{"formula": "Ca6AgGa5", "sg": "Cmmm", "case": "(010) surface, 15.3 Å film", "xc": "r2SCAN", "surface energy [J/m²]": 0.79}
{"formula": "CaCu2GeSe4", "sg": "I-42m", "case": "(100) facet, t_film = 6.1 Å", "xc": "HSE06", "electron affinity [eV]": 3.59}
{"formula": "Ga6Te5Se", "case": "Sn substituting for Ga (site 2 of 6) in a sheet, 1 in 18", "xc": "MACE-MPA-0 (machine-learned potential)", "substitution energy [eV]": 0.59}
{"formula": "AuInTe2 (gold indium telluride)", "case": "neutral Te on the In site (Te_In) in a sheet, supercell of 32 atoms", "xc": "r2SCAN", "ionization potential [eV]": 5.02}
{"formula": "intermetallic Pd5In", "sg": "R32", "case": "neutral Pd vacancy (V_Pd) (next to 3 In and 9 Pd), supercell of 24 atoms", "xc": "HSE06", "density of states within about 0.4 eV of the Fermi level [states/eV per atom]": 0.518}
{"formula": "CoPtF6 (cobalt platinum fluoride)", "sg": "R-3", "case": "(10-10) facet, t_film = 5.8 Å", "xc": "PBEsol", "net magnetic moment [μB per atom]": 0.50}
{"formula": "intermetallic Pt2PdNi6", "sg": "P42/mnm", "case": "substitutional Zn impurity at the Pd site (Zn_Pd), substituted fraction x = 1/4", "xc": "PBEsol+DMFT", "largest lasting moment of a d shell in the paramagnet [μB]": 0.433, "largest instantaneous moment of a d shell [μB]": 1.056}
{"formula": "Mg2ZnSi (magnesium zinc silicide)", "sg": "Amm2", "xc": "BLYP", "calculated band gap [eV]": 0.00}
{"formula": "ZrNiSi (zirconium nickel silicide)", "sg": "P4/nmm", "case": "substitutional Pt impurity at the Ni site (Pt_Ni), substituted fraction x = 1/8", "xc": "MACE-MPA-0 (machine-learned potential)", "substitution energy [eV]": -0.34}
{"formula": "Mg5Sb (magnesium antimonide)", "sg": "Cmmm", "xc": "PBEsol", "remark": "without LO-TO splitting", "highest zone-center phonon frequency [cm⁻¹]": 247}
{"formula": "ordered Sc2S0.5Te2.5", "sg": "P-1", "case": "substitutional As impurity at the Te site (As_Te) (site 1 of 3), substituted fraction x = 1/15", "xc": "r2SCAN", "density of states within about 0.4 eV of the Fermi level [states/eV per atom]": 0.251}
{"formula": "Co2AgNi6Cu6", "sg": "Fmm2", "xc": "MACE-MPA-0 (machine-learned potential)", "volume [Å³ per atom]": 11.8}
{"formula": "Ag2AlBO4", "sg": "I-4", "case": "(100) facet, t_film = 9.6 Å", "xc": "r2SCAN+rVV10", "surface energy [J/m²]": 1.75}
{"formula": "ordered Sn0.5Si3Ge1.5C2", "sg": "P1", "case": "substitutional Al impurity at the Si site (Al_Si) (site 1 of 6), substituted fraction x = 1/18", "xc": "r2SCAN+SOC", "remark": "doubtful: it includes the strain energy of another functional's geometry", "substitution energy [eV]": -1.84}
{"formula": "Na2Tl3Br5", "case": "(100) film, about 13 Å thick (on the ordered crystal's own axes), with Ag for the outermost Tl", "xc": "HSE06", "ionization potential [eV]": 7.18}
{"formula": "Ta2NbGa2", "sg": "P4/mbm", "case": "W substituting for Ta, 1 in 12", "xc": "r2SCAN+SOC", "density of states within about 0.4 eV of the Fermi level [states/eV per atom]": 0.329}
{"formula": "WGe2 (tungsten germanide)", "sg": "I4/mmm", "case": "substitutional Pb impurity at the W site (Pb_W), Pb doping level: 20%", "xc": "PBEsol", "density of states within about 0.4 eV of the Fermi level [states/eV per atom]": 0.380}
{"formula": "Y2ZrO5 (yttrium zirconium oxide)", "sg": "C2/c", "case": "substitutional Cl impurity at the O site (Cl_O) (site 3 of 3), substituted fraction x = 1/20", "xc": "r2SCAN", "net spin moment of the cell [μB]": 1, "largest spin moment on one atom [μB]": 0.187}
{"formula": "intermetallic MoPt3", "sg": "P63/mmc", "xc": "MACE-MPA-0 (machine-learned potential)", "volume [Å³ per atom]": 15.2}
{"formula": "intermetallic V3W3Mo", "sg": "P-1", "case": "(001) facet, t_film = 12.1 Å", "xc": "r2SCAN", "surface energy [J/m²]": 3.74}
{"formula": "ordered In1.5Ga1.5Se4", "sg": "R-3m", "case": "substitutional Cl impurity at the Se site (Cl_Se) (next to 2 Ga and 2 In), substituted fraction x = 1/16", "xc": "PET-OMAD-S (machine-learned potential)", "substitution energy [eV]": -0.26}
{"formula": "CaTl2HgF6 (calcium thallium mercury fluoride)", "sg": "P1", "case": "neutral F vacancy (V_F) (site 5 of 6), supercell of 30 atoms", "xc": "LDA", "remark": "doubtful: a missing or small moment may come from starting with too little spin, or none", "net spin moment of the cell [μB]": 0.000, "largest spin moment on one atom [μB]": 0.000}
{"formula": "Nb5Te4 (niobium telluride)", "sg": "I4/m", "case": "(101) facet, t_film = 3.4 Å", "xc": "r2SCAN", "density of states within about 0.2 eV of the Fermi level [states/eV per atom]": 0.547}
{"formula": "ordered Rb1.5Na0.5RuO4", "sg": "P-3m1", "case": "neutral Rb vacancy (V_Rb) (6-fold site), supercell of 42 atoms", "xc": "DD-r2SCANH", "calculated widest gap near the Fermi level [eV]": 2.841, "net spin moment of the cell [μB]": 11, "largest spin moment on one atom [μB]": 1.113}